r2SCAN meta-GGA gives Sc2ZnSb [Amm2, No. 38] an imaginary part of the interband dielectric function at 3 eV of 12 and an imaginary part of the interband dielectric function at 5 eV of 11.

r2SCAN meta-GGA gives Ta3AlB4 [Pmmm, No. 47] an imaginary part of the interband dielectric function at 0.5 eV of 50, an imaginary part of the interband dielectric function at 0.75 eV of 39, an imaginary part of the interband dielectric function at 1 eV of 28, an imaginary part of the interband dielectric function at 1.25 eV of 20, an imaginary part of the interband dielectric function at 1.5 eV of 16 and an imaginary part of the interband dielectric function at 2 eV of 24.

r2SCAN meta-GGA predicts that NbAlB4 [Immm, No. 71] has an imaginary part of the interband dielectric function at 0.5 eV of 32, an imaginary part of the interband dielectric function at 0.75 eV of 30, an imaginary part of the interband dielectric function at 1 eV of 28, an imaginary part of the interband dielectric function at 1.25 eV of 25, an imaginary part of the interband dielectric function at 1.5 eV of 22 and an imaginary part of the interband dielectric function at 2 eV of 15.

r2SCAN meta-GGA predicts that PdCu5 [Amm2, No. 38] has an imaginary part of the interband dielectric function at 0.5 eV of 52, an imaginary part of the interband dielectric function at 0.75 eV of 20, an imaginary part of the interband dielectric function at 1 eV of 22, an imaginary part of the interband dielectric function at 1.25 eV of 20, an imaginary part of the interband dielectric function at 1.5 eV of 16 and an imaginary part of the interband dielectric function at 2 eV of 14.

r2SCAN meta-GGA predicts that Ca4AlSn3 [I4/mcm, No. 140] has an imaginary part of the interband dielectric function at 3 eV of 16 and an imaginary part of the interband dielectric function at 5 eV of 6.3.

r2SCAN meta-GGA gives Sc6Pt5Ga [P2/m, No. 10] an imaginary part of the interband dielectric function at 3 eV of 5.3 and an imaginary part of the interband dielectric function at 5 eV of 16.

r2SCAN meta-GGA gives Ba2PdAgAl6 [R-3m, No. 166] an imaginary part of the interband dielectric function at 3 eV of 15 and an imaginary part of the interband dielectric function at 5 eV of 3.9.

r2SCAN meta-GGA predicts that La2Zn4GeSi3 [P-4m2] has an imaginary part of the interband dielectric function at 3 eV of 19 and an imaginary part of the interband dielectric function at 5 eV of 7.2.